Computed values

amorphous In-Ga-Zn oxide (In:Ga:Zn = 2:1:1), O atom (of a hydroxyl; neighbours Ga at 1.89 Å (which has 4 O), Zn at 2.04 Å (5 O); H at 1.005 Å; 1.0 Å from the defect) at interstitial H (charge +1; as a hydroxyl; nearest metals Zn at 2.3 Å, Ga at 2.4 Å, Zn at 2.9 Å, Zn at 3.0 Å and In at 3.0 Å); r²SCAN with half a core hole (remark: such values missed their lab check; a learned potential made the glass; the structure isn't a minimum in HSE06); O K-edge onset energy relative to that of the same atom in the defect-free cell 1.53 eV; shift of the intensity-weighted mean energy of the O K-edge absorption vs. the same atom with the defect absent 1.58 eV
a-InGaZnO (In:Ga:Zn = 3:1:1), O atom (neighbours Ga at 1.87 Å (which has 4 O), In at 2.20 Å (5 O), In at 2.26 Å (3 O), In at 2.43 Å (6 O); 3.08 Å from the defect) at an O vacancy (charge 0; the missing O was bonded to 2 In and 1 Zn; nearest metals In at 1.3 Å, In at 2.2 Å, Zn at 2.8 Å, Ga at 3.2 Å and In at 3.5 Å); r²SCAN with a full core hole (remark: such values missed their lab check; a learned potential made the glass; includes a lasting rearrangement of the glass); O K-edge onset energy relative to that of the same atom in the defect-free cell -0.24 eV; shift of the intensity-weighted mean energy of the O K-edge absorption vs. the same atom with the defect absent -0.64 eV
amorphous InGaZnO4 of low density (5.53 g/cm³), O atom (of a hydroxyl; neighbours In at 2.10 Å (which has 5 O), In at 2.10 Å (6 O); H at 0.990 Å; 0.99 Å from the defect) at interstitial H (charge +1; as a hydroxyl; nearest metals Ga at 2.5 Å, In at 2.7 Å, In at 2.7 Å, In at 2.8 Å and Zn at 3.1 Å); r²SCAN with half a core hole (remark: such values missed their lab check; a learned potential made the glass); O K-edge onset energy relative to that of the same atom in the defect-free cell 1.25 eV; shift of the intensity-weighted mean energy of the O K-edge absorption vs. the same atom with the defect absent 1.57 eV
a-InGaZnO (In:Ga:Zn = 1:2:1), O atom (neighbours Ga at 1.81 Å (which has 4 O), In at 2.10 Å (5 O), In at 2.19 Å (6 O); 2.87 Å from the defect) at an O vacancy (charge +2; the missing O was bonded to 1 In, 1 Ga and 1 Zn; nearest metals Zn at 2.1 Å, Ga at 2.7 Å, In at 2.9 Å, Zn at 3.4 Å and Ga at 3.5 Å); r²SCAN with half a core hole (remark: such values missed their lab check; a learned potential made the glass; includes a lasting rearrangement of the glass); O K-edge onset energy relative to that of the same atom in the defect-free cell -0.24 eV; shift of the intensity-weighted mean energy of the O K-edge absorption vs. the same atom with the defect absent -0.08 eV
a-InGaZnO (In:Ga:Zn = 4:1:1), O atom (neighbours Ga at 1.81 Å (which has 4 O), In at 2.18 Å (6 O), In at 2.20 Å (5 O); 2.52 Å from the defect) at an O vacancy (charge +2; the missing O was bonded to 3 In and 1 Ga; nearest metals In at 2.2 Å, Ga at 2.2 Å, In at 2.4 Å, In at 2.7 Å and Zn at 3.0 Å); r²SCAN with a full core hole (remark: such values missed their lab check; a learned potential made the glass; includes a lasting rearrangement of the glass); O K-edge onset energy relative to that of the same atom in the defect-free cell -0.58 eV; shift of the intensity-weighted mean energy of the O K-edge absorption vs. the same atom with the defect absent -0.26 eV
a-InGaZnO (In:Ga:Zn = 2:1:2), O atom (of a hydroxyl; neighbours In at 2.08 Å (which has 4 O), In at 2.15 Å (6 O); H at 0.985 Å; 0.98 Å from the defect) at interstitial H (charge +1; as a hydroxyl; nearest metals Ga at 2.4 Å, In at 2.4 Å, In at 2.7 Å, Zn at 2.8 Å and Zn at 3.0 Å); r²SCAN with half a core hole (remark: such values missed their lab check; a learned potential made the glass); O K-edge onset energy relative to that of the same atom in the defect-free cell 2.43 eV; shift of the intensity-weighted mean energy of the O K-edge absorption vs. the same atom with the defect absent 1.48 eV
a-InGaZnO (In:Ga:Zn = 4:2:3), O atom (neighbours Ga at 1.90 Å (which has 3 O), In at 2.07 Å (5 O), In at 2.33 Å (6 O), In at 2.40 Å (5 O); 2.42 Å from the defect) at an O vacancy (charge 0; the missing O was bonded to 2 In and 1 Ga; nearest metals Ga at 1.6 Å, In at 1.8 Å, In at 1.9 Å, In at 3.1 Å and Ga at 3.3 Å); r²SCAN with a full core hole (remark: such values missed their lab check; a learned potential made the glass); O K-edge onset energy relative to that of the same atom in the defect-free cell -0.48 eV; shift of the intensity-weighted mean energy of the O K-edge absorption vs. the same atom with the defect absent -0.19 eV
amorphous In-Ga mixed oxide with a molar In-to-Ga ratio of 3:1, O atom (neighbours In at 2.17 Å (which has 4 O), In at 2.20 Å (6 O), In at 2.21 Å (5 O), In at 2.42 Å (5 O); 2.63 Å from the defect) at an O vacancy (charge 0; the missing O was bonded to 3 In; nearest metals In at 1.8 Å, In at 2.2 Å, In at 2.3 Å, In at 2.8 Å and Ga at 3.8 Å); r²SCAN with half a core hole (remark: such values missed their lab check; a learned potential made the glass); O K-edge onset energy relative to that of the same atom in the defect-free cell -0.63 eV; shift of the intensity-weighted mean energy of the O K-edge absorption vs. the same atom with the defect absent -0.43 eV
amorphous In-Zn mixed oxide with a molar In-to-Zn ratio of 1:1, O atom (neighbours Zn at 2.04 Å (which has 4 O), Zn at 2.07 Å (4 O), In at 2.15 Å (5 O), In at 2.21 Å (6 O); 2.74 Å from the defect) at an O vacancy (charge 0; the missing O was bonded to 2 In and 2 Zn; nearest metals Zn at 1.6 Å, In at 2.0 Å, Zn at 2.1 Å, In at 2.3 Å and Zn at 3.4 Å); r²SCAN with a full core hole (remark: such values missed their lab check; a learned potential made the glass; it may ionize in a larger cell); O K-edge onset energy relative to that of the same atom in the defect-free cell -0.35 eV; shift of the intensity-weighted mean energy of the O K-edge absorption vs. the same atom with the defect absent -0.17 eV
a-InGaZnO (In:Ga:Zn = 10:1:1), O atom (of a hydroxyl; neighbours Zn at 2.13 Å (which has 5 O), In at 2.20 Å (6 O), In at 2.28 Å (5 O); H at 1.003 Å; 1.0 Å from the defect) at interstitial H (charge +1; as a hydroxyl; nearest metals Zn at 2.4 Å, In at 2.6 Å, Ga at 2.6 Å, In at 2.7 Å and In at 2.8 Å); LAK with a full core hole on r²SCAN geometries (remark: such values missed their lab check; a learned potential made the glass); O K-edge onset energy relative to that of the same atom in the defect-free cell 1.76 eV; shift of the intensity-weighted mean energy of the O K-edge absorption vs. the same atom with the defect absent 1.03 eV
a-InGaZnO (In:Ga:Zn = 3:1:2), O atom (of a hydroxyl; neighbours Zn at 2.01 Å (which has 6 O), In at 2.18 Å (5 O), In at 2.36 Å (6 O); H at 0.967 Å; 0.97 Å from the defect) at interstitial H (charge +1; as a hydroxyl; nearest metals Zn at 2.4 Å, In at 2.5 Å, Ga at 2.6 Å, Ga at 2.9 Å and In at 2.9 Å); LAK with a full core hole on r²SCAN geometries (remark: such values missed their lab check; a learned potential made the glass; includes a lasting rearrangement of the glass); O K-edge onset energy relative to that of the same atom in the defect-free cell 1.70 eV; shift of the intensity-weighted mean energy of the O K-edge absorption vs. the same atom with the defect absent 0.71 eV
non-crystalline Ga₂O₃, O atom (neighbours Ga at 1.87 Å (which has 4 O), Ga at 1.91 Å (4 O), Ga at 1.94 Å (4 O); 2.06 Å from the defect) at an O vacancy (charge +2; the missing O was bonded to 3 Ga; nearest metals Ga at 1.9 Å, Ga at 2.0 Å, Ga at 2.1 Å, Ga at 2.7 Å and Ga at 2.9 Å); LAK with a full core hole on r²SCAN geometries (remark: such values missed their lab check; a learned potential made the glass); O K-edge onset energy relative to that of the same atom in the defect-free cell -0.44 eV; shift of the intensity-weighted mean energy of the O K-edge absorption vs. the same atom with the defect absent -0.33 eV
a-InGaZnO (In:Ga:Zn = 1:1:2), O atom (neighbours Zn at 1.97 Å (which has 4 O), Zn at 2.01 Å (3 O), Zn at 2.03 Å (4 O), In at 2.17 Å (6 O); 3.1 Å from the defect) at an O vacancy (charge 0; the missing O was bonded to 1 Ga and 2 Zn; nearest metals Ga at 1.5 Å, Zn at 1.6 Å, Zn at 2.0 Å, Zn at 3.5 Å and Zn at 3.6 Å); r²SCAN with a full core hole (remark: such values missed their lab check; a learned potential made the glass); O K-edge onset energy relative to that of the same atom in the defect-free cell -0.39 eV; shift of the intensity-weighted mean energy of the O K-edge absorption vs. the same atom with the defect absent 0.05 eV
amorphous In-Zn oxide (In:Zn = 1:3), O atom (neighbours Zn at 1.95 Å (which has 4 O), Zn at 2.13 Å (4 O), In at 2.18 Å (5 O), In at 2.30 Å (6 O); 2.21 Å from the defect) at an O vacancy (charge +2; the missing O was bonded to 1 In and 4 Zn; nearest metals Zn at 2.0 Å, Zn at 2.0 Å, In at 2.3 Å, Zn at 2.8 Å and Zn at 2.9 Å); LAK with a full core hole on r²SCAN geometries (remark: such values missed their lab check; a learned potential made the glass); O K-edge onset energy relative to that of the same atom in the defect-free cell 0.15 eV; shift of the intensity-weighted mean energy of the O K-edge absorption vs. the same atom with the defect absent 0.05 eV
a-InGaZnO (In:Ga:Zn = 5:1:3), O atom (of a hydroxyl; neighbours Ga at 1.96 Å (which has 4 O), In at 2.27 Å (6 O), In at 2.30 Å (6 O); H at 1.001 Å; 1.0 Å from the defect) at interstitial H (charge +1; as a hydroxyl; nearest metals Zn at 2.4 Å, In at 2.6 Å, Ga at 2.6 Å, In at 2.8 Å and In at 3.1 Å); LAK with a full core hole on r²SCAN geometries (remark: such values missed their lab check; a learned potential made the glass); O K-edge onset energy relative to that of the same atom in the defect-free cell 1.91 eV; shift of the intensity-weighted mean energy of the O K-edge absorption vs. the same atom with the defect absent 1.27 eV
a-InGaZnO (In:Ga:Zn = 1:3:2), O atom (neighbours Ga at 1.85 Å (which has 4 O), Zn at 1.90 Å (4 O), Ga at 2.09 Å (5 O); 3.48 Å from the defect) at an O vacancy (charge +2; the missing O was bonded to 3 Ga; nearest metals Ga at 1.7 Å, Ga at 1.9 Å, Zn at 3.1 Å, Zn at 3.3 Å and Ga at 3.4 Å); r²SCAN with a full core hole (remark: such values missed their lab check; a learned potential made the glass; includes a lasting rearrangement of the glass); O K-edge onset energy relative to that of the same atom in the defect-free cell -0.64 eV; shift of the intensity-weighted mean energy of the O K-edge absorption vs. the same atom with the defect absent 0.27 eV
amorphous In-Ga-Zn oxide (In:Ga:Zn = 1:3:6), O atom (neighbours Ga at 1.90 Å (which has 4 O), Zn at 1.96 Å (3 O), Zn at 2.03 Å (5 O), Zn at 2.07 Å (3 O); 2.93 Å from the defect) at an O vacancy (charge 0; the missing O was bonded to 1 Ga and 3 Zn; nearest metals Ga at 1.6 Å, Zn at 1.6 Å, Zn at 1.9 Å, Zn at 2.5 Å and Zn at 3.3 Å); r²SCAN with a full core hole (remark: such values missed their lab check; a learned potential made the glass); O K-edge onset energy relative to that of the same atom in the defect-free cell -0.35 eV; shift of the intensity-weighted mean energy of the O K-edge absorption vs. the same atom with the defect absent 0.05 eV
amorphous In-Ga mixed oxide with a molar In-to-Ga ratio of 1:1, O atom (neighbours Ga at 1.86 Å (which has 4 O), Ga at 1.90 Å (4 O), Ga at 1.92 Å (4 O); 2.61 Å from the defect) at an O vacancy (charge 0; the missing O was bonded to 2 In and 1 Ga; nearest metals In at 1.6 Å, In at 1.8 Å, Ga at 2.2 Å, Ga at 3.6 Å and Ga at 3.7 Å); r²SCAN with a full core hole (remark: such values missed their lab check; a learned potential made the glass); O K-edge onset energy relative to that of the same atom in the defect-free cell 0.00 eV; shift of the intensity-weighted mean energy of the O K-edge absorption vs. the same atom with the defect absent -0.21 eV
non-crystalline In₂O₃, O atom (of a hydroxyl; neighbours In at 2.17 Å (which has 6 O), In at 2.35 Å (6 O); H at 0.995 Å; 0.99 Å from the defect) at interstitial H (charge +1; as a hydroxyl; nearest metals In at 2.4 Å, In at 2.4 Å, In at 2.8 Å, In at 2.9 Å and In at 3.3 Å); r²SCAN with half a core hole (remark: such values missed their lab check; a learned potential made the glass); O K-edge onset energy relative to that of the same atom in the defect-free cell 1.72 eV; shift of the intensity-weighted mean energy of the O K-edge absorption vs. the same atom with the defect absent 2.04 eV